Crystal  Symmetry  System  Functional  Remark  Result
B4 ZnO  -  complex formed by N at the O position and S at the O position, charge -1, C1 symmetry, local vibrational mode: the 3rd highest of 4  HSE06 at r²SCAN's lattice  its lab check passed, but had no case like this  ω_harm 642 1/cm
H interstitial in amorphous Sn-Zn-O (Sn:Zn = 1:2)  -  sample #1 (154 atoms), Fermi level at the CBM, relative to ½H2  HSE06 (relaxed in HSE06)  a learned potential made the glass; not checked against measurements; includes a lasting rearrangement of the glass  formation energy of a hydroxyl with two nearby trapped electrons at the most stable site in charge state -1 -0.32 eV
Br-doped cubic ZnS (F-43m) with 3.12% of the S sites substituted (8.0×10²⁰ cm⁻³)  -  periodic neutral impurities, r2SCAN lattice of the undoped host, spin-orbit coupling neglected  LAK on r²SCAN geometries  the same calculation in HSE06 missed its lab check  optical bandgap increase with EF raised rigidly in the undoped host bands to give the same electron count 1.041 eV; optical effective mass m*_opt from rigidly filling the undoped host's conduction band with as many electrons 0.462 m₀; unscreened ħω_p (undoped host, rigid bands, same electron concentration) 1.54 eV
amorphous multicomponent oxide with In, Ga and Zn cations in a mole ratio of 2:1:1  -  O atom (bonded to 3 In and 1 Ga; 3.11 Å from the defect) at interstitial H (charge +1; as a hydroxyl; nearest metals In at 2.5 Å, In at 2.5 Å, Ga at 2.5 Å, Ga at 2.5 Å and In at 2.9 Å)  r2SCAN  not checked against measurements; a learned potential made the glass; without the cell's charged background, about 0.2 eV higher per unit of positive charge; with the core hole its sign may differ  O 1s BE shift (initial state only) vs. mean O BE of the defect-free film 1.25 eV; initial-state ΔBE(O 1s) vs. the same atom without the defect 0.17 eV
bare Ir(111)  -  O atom (bonded to 3 Ir of the surface) of the adsorbed product of the step OH* → O* + H* (earlier: OH is adsorbed alone), coverage 0.98 per nm²  r²SCAN+rVV10  the product may have lower forms  shortest O–Ir bond length to the surface 2.03 angstrom; d_max(O–Ir_surf) 2.04 angstrom; perpendicular height above the outermost heavy atom of the adsorbate-free substrate 1.3 angstrom
clean Si(001)-2×1  -  reaction B(CH3)3(g) → B(CH3)2* + CH3* (dissociative adsorption; the two halves go to the two atoms of one dimer) at whichever two nearby dimer atoms give the lowest path (bare Si and bare Si), 2.36 nm² cell  transition-state theory on HSE06-D3(BJ)//r²SCAN+rVV10  r2SCAN+rVV10 missed its lab check on barriers  common logarithm of the reaction rate in s⁻¹ per open site under 1 Torr of reactant gas at 400 °C 3.3; common logarithm of the reaction rate in s⁻¹ per open site under 1 Torr of reactant gas at 600 °C 2.6; common logarithm of the reaction rate in s⁻¹ per open site under 1 Torr of reactant gas at 800 °C 2.2; common logarithm of the reaction rate in s⁻¹ per open site under 1 Torr of reactant gas at 1000 °C 1.9; log10 of the rate constant (s⁻¹) for reaction from the adsorbed state at 400 °C 10.7; log10 of the rate constant (s⁻¹) for reaction from the adsorbed state at 600 °C 11.0
product complex of the gas-phase ligand exchange Sb(N(CH3)2)3 + AlH3 → SbH(N(CH3)2)2 + AlH2(N(CH3)2)  -  in the singlet electronic state  ωB97X-D3(BJ)  -  aluminum–nitrogen distance for the bond that the reaction forms 1.87 angstrom; Al–N Mayer BO (bond made in the reaction) 0.79
[TeF4(OH)]⁻(aq)  -  distorted square pyramidal, S = 0  B3LYP-D4/C-PCM with no outer waters  -  shortest Te–F bond length 2.040 angstrom; max. Te-F bond distance 2.066 angstrom; bond length R(Te–OH) 1.960 angstrom
ZrB2  P6/mmm, No. 191  Cl interstitial migration, along the fastest direction [001], p(Cl2) = 1 bar, assuming a dilute solution and no compound formation  PBEsol + harmonic transition-state theory on rescaled r²SCAN geometries and vibrations  not checked against measurements  log10 permeability in atoms/(m·s) at 100 °C -141.7; log10 permeability in atoms/(m·s) at 400 °C -70.6; log10 permeability in atoms/(m·s) at 800 °C -37.7
outward diffusion of H at the Pd(111) surface  -  the most weakly bound atom of an adsorbed layer of 10.1 H atoms/nm² (6 per cell), with the others left on the surface, from its most stable site up to 2.15 Å deep to that on the surface, no tunneling  RPBE + harmonic transition-state theory on rescaled rev-vdW-DF2 geometries and vibrations  not checked against measurements  decimal logarithm of the rate constant k in reciprocal seconds at 200 °C 11.8; decimal logarithm of the rate constant k in reciprocal seconds at 300 °C 11.9; decimal logarithm of the rate constant k in reciprocal seconds at 400 °C 12.0
Ti diffusion along the coincidence interface of Ir(111) with Si-terminated 3C-SiC(111)  -  matched at 4:3 surface cells, rotated by 30°, SiC strained by 1.9% and 1.9%  r2SCAN  this method missed its lab check; an idealized interface  solute segregation energy from the preferred site in bulk iridium (negative for binding) -0.19 eV
transition state of the gas-phase abstraction Cu(P(CH3)3)Cp + Cl → Cu(P(CH2)(CH3)2)Cp + HCl  -  on the doublet potential energy surface  ωB97X-D3(BJ)  -  C-H distance (breaking bond) 1.38 angstrom; C-H Mayer bond order (breaking bond) 0.44; length of the developing chlorine–hydrogen bond 1.50 angstrom; forming-bond Cl-H Mayer BO 0.58
ordered Hf0.5Zr0.5O2  Pc, No. 7  complex formed by Ga at the Hf position and N at the O position, polar orthorhombic phase, Hf and Zr in alternate (001) planes, charge +3, spin 1/2, on the O site with 1 Hf and 2 Zr at a mean 2.11 Å, about C1 symmetry, nucleus: O with 1 N at 1.30 Å, 1 Zr at 2.20 Å and 1 Hf at 2.42 Å, 1.3 Å from the atom with the most spin  DD-PBE0 on HSE06 geometries  -  isotropic ¹⁷O HFCC -26.3 MHz; ¹⁷O dipolar hyperfine coupling T (A∥ = a_iso + 2T) -46.6 MHz; ¹⁷O CQ -11.3 MHz; spin-up minus spin-down electron count in the atom's Voronoi cell 0.259 electrons
Ga-Zn-O in the amorphous phase (Ga:Zn at. ratio 1:2)  -  Ga atom (bonded to 4 O at 1.83 to 1.92 Å), quenched structure 3, no defects  r²SCAN with semicore states  such values missed their lab check; a learned potential made the glass  ⁷¹Ga quadrupolar coupling constant C_Q 12.5 MHz
wurtzite AlN(0001) capacitor with short-circuited Pt(111) electrodes  -  8 cation planes thick, fcc Pt strained to fit the film, abrupt single-domain model, with 1/3 N added for each outermost cation at its top interface, polarized toward the top interface, planes counted from the interface that the polarization points away from  r²SCAN+rVV10  not checked against measurements; an electrode reconstructed  out-of-plane polar off-centering of cations relative to anions in cation plane 7 0.58 angstrom; out-of-plane polar off-centering of cations relative to anions in cation plane 8 0.59 angstrom
RuAl  Pm-3m  K migration by the vacancy mechanism, on Al's site, paired with a vacancy of Al  optB86b-vdW on r²SCAN geometries  not checked against measurements; a structure wasn't relaxed in its final electronic state; the vacancy wasn't relaxed in its final electronic state; in the lowest pair an atom of Ru has filled the Al vacancy and left its own site empty  vacancy–solute binding energy, positive for attraction 1.46 eV
α-GaN  -  complex formed by B at the Ga position and Mn at the Ga position, charge +1, spin 3/2, about C1 symmetry, nucleus: Ga with 4 N at 1.93 to 2.01 Å, 3.24 Å from the atom with the most spin  PBEsol on HSE06 geometries  -  CQ(⁶⁹Ga) 15.9 MHz; spin-up minus spin-down electron count in the atom's Voronoi cell 0.013 electrons
amorphous In-Ga oxide (In:Ga = 1:2)  -  O atom (bonded to 1 In and 3 Ga; to 1 In and 2 Ga without the defect; 2.74 Å from the defect) at an O vacancy (charge +2; the missing O was bonded to 3 Ga; nearest metals Ga at 1.9 Å, Ga at 2.2 Å, Ga at 2.6 Å, In at 2.8 Å and Ga at 3.1 Å)  HSE06 on r²SCAN geometries  such values missed their lab check; a learned potential made the glass; includes a lasting rearrangement of the glass  ¹⁷O quadrupolar coupling constant C_Q 3.43 MHz
interstitial O near the interface of Hf0.5Zr0.5O2/SiO2 on Si(001)  -  1.5 Å into the amorphous SiO2 from interface 3, the second interface of SiO2 with Hf0.5Zr0.5O2, bonded to 1 O + 1 Si at charge 0, bonded to 2 Si at charge -2  HISS  one site in one model; not converged with the cell's size; the same calculation in HSE06 missed its lab check  U_eff (q = -1) -1.32 eV
bixbyite Y2O3  -  Ni at the Y position, Y sublattice position coordinated by 6 O atoms, mean separation 2.28 Å, total spin magnetization 1 μB (charge state 0), 2 μB (charge state -1)  HISS  such values missed their lab check  vertical luminescence energy for conduction-band electron capture, initial defect charge 0 3.20 eV; E_opt (vertical), electron photoionization to the conduction band from charge -1 6.02 eV
H3PO4 attack on an YCl2(H2O)-OY(OH)2(H2O) cluster representing Y2O3 with Y–O bond rupture in aqueous medium  -  pathway with the entering group first bound to the metal, at 1 M etchant with 3 more explicit waters  ωB97M-V/SMD//B3LYP-D4  this method missed its lab check; includes the metal's uptake of water; the metal may hold too few waters; forms with a further bridge, which can be much lower, were left out  third-intermediate free energy relative to infinitely separated reactants (non-water ligand added to the metal, bond still intact, T = 25 °C) -151.3 kJ/mol; free energy of the Y–O bond-breaking transition state TS4 relative to the isolated reactants at 25 °C -147.1 kJ/mol
In-Zn-O in the amorphous phase (In:Zn at. ratio 1:3)  -  O atom (bonded to 3 In and 1 Zn; 3.30 Å from the defect) at an O vacancy (charge +2; the missing O was bonded to 2 In and 2 Zn; nearest metals In at 2.4 Å, In at 2.5 Å, Zn at 2.5 Å, Zn at 2.9 Å and Zn at 2.9 Å)  HSE06 on r²SCAN geometries  such values missed their lab check; a learned potential made the glass  ¹⁷O quadrupolar coupling constant C_Q 2.82 MHz
H interstitial in amorphous In-Si-O (In:Si = 5:1)  -  S1 (155-atom structural model)  DD-PBE0  a learned potential made the glass; the activation energy is too high, to judge by measurements on In-Ga-Zn oxides  minimax barrier for long-range diffusion starting at the lowest-energy site, charge state +1 1.20 eV
the aqueous cleavage of the Si-N bond of Si(NHSiH3)2(NH2)-NHSiH3 (a cluster model of silicon nitride) by F⁻ with NH4⁺  -  3 further explicit waters, etchant at 1 mol/L, its parts already together, associative path  LC-ωPBE-D3(BJ)/SMD//B3LYP-D4  this method missed its lab check  complexation free energy at 25 °C (reactant complex minus separated reactants) 28.6 kJ/mol; Gibbs free energy change at 25 °C from the separated reactants to transition state 1 (Si-F bond-forming step) 50.2 kJ/mol; Gibbs free energy at 25 °C of adduct intermediate Int1 referenced to the infinitely separated reactants -5.9 kJ/mol; Gibbs free energy of the second intermediate (adduct) relative to the separated reactants at 25 °C 40.0 kJ/mol; free energy of the third activated complex (H transfer) relative to the sum of the individual reactant free energies at 25 °C 48.1 kJ/mol; Gibbs free energy of the third intermediate (adduct) relative to the separated reactants at 25 °C 24.6 kJ/mol
fluorinated (111)-oriented bixbyite In2O3 surface with 3.4 × 10¹⁴ bridging F atoms/cm²  -  etch step *InF + *O + HF(g) + HF(g) → *InF-F + *O-H + HF(g) (HF splitting its H-F bond over InF and O, with a second HF as the proton's relay), at a site with one In that starts bonded to O at 2.15, O at 2.16, O at 2.20, O at 2.25, O at 2.27 and F at 2.28 Å, 1.78 nm² cell  rev-vdW-DF2//r²SCAN+rVV10  not checked against measurements  ΔE (separated reactants → separated products) -0.91 eV
reaction Si2H6* → 2 SiH3* on Ni/Si-terminated NiSi(111) precovered with 0.6 iPr-dad per nm²  -  1.54 nm² cell, iPr-dad: 1,4-diisopropyl-1,4-diazabutadiene  RPBE//rev-vdW-DF2  -  reverse activation energy relative to the separately adsorbed products 2.21 eV; energy of the activated complex relative to the reactant in the gas phase 1.02 eV
zinc-blende InP  -  Re at the In position, spin state with total moment 2 μB for defect charge +2 and 1 μB for defect charge +1  HISS  -  mass-weighted atomic displacement between the relaxed +2 and +1 charge states 1.55 amu^½ Å; largest atomic displacement between the +2 and +1 charge states 0.04 angstrom
Au on Si's site near the interface of pseudomorphic Si0.75Ge0.25 on Si(001)  -  2.1 Å from interface 1 on the Si0.75Ge0.25 side, site with 4 Si neighbors  TASK  one site in one model  U_eff (q = 0) 0.28 eV; U_eff (q = -1) 0.61 eV
Si-terminated IrSi(011) with subsurface interstitial F  -  b shortest, c longest (b < a < c), F layer of 5.1 nm⁻², 4 per cell, least tightly bound atom in the most stable site at depth ≤ 2.15 Å, with the others still on the surface  rev-vdW-DF2  a host atom moved far off its site  frequency ν of the softest of the three localized F modes with the host held fixed 134 1/cm; frequency ν of the second stiffest of the three localized F modes with the host held fixed 198 1/cm; wavenumber ν̃ of the highest of three localised fluorine vibrations in a static lattice 366 1/cm
third transition state in the aqueous cleavage of the Si-P bond of SiF3-PH2 (a cluster model of phosphorus-doped silicon) by F⁻  -  3 further explicit waters, etchant at 1 mol/L, associative path; at this point: Si-P breaks and 3 H transfers  ωB97M-V/SMD//B3LYP-D4  -  Si(central)–P(leaving) Wiberg index 0.60; IAO atomic charge at the Si centre 1.82 e; IAO-derived partial atomic charge on the P being displaced -0.24 e
Ag transport along the Σ11 (113)/[1-10] symmetric tilt grain boundary in face-centred cubic Cu  -  -  PBEsol  the same calculation in r2SCAN missed its lab check  migration energy of the Ag–vacancy pair on Cu sites along [1-10] 0.65 eV; migration energy of the Ag–vacancy pair on Cu sites along [33-2] 1.08 eV
InSb (F-43m) with Sn on 3.12% of the In sites (4.5×10²⁰ cm⁻³)  -  periodic array of neutral dopants, at the undoped r2SCAN+rVV10 lattice, no spin-orbit coupling  HSE06 on r²SCAN geometries  this method missed its lab check; the Fermi level is uncertain; the sampled k-points may miss some valleys  EF − EV 1.241 eV; shift of the absorption edge to higher energy 0.991 eV